| compound | symmetry | system | functional | frequency ω at which the normalized cumulative κL of 100 nm grains reaches 50% [cm^-1] | frequency ω at which the normalized cumulative κL of 100 nm grains reaches 90% [cm^-1] |
|---|---|---|---|---|---|
| PbCaSr | Pnma, #62 | temperature: 300 K | r2SCAN | 40 | 69 |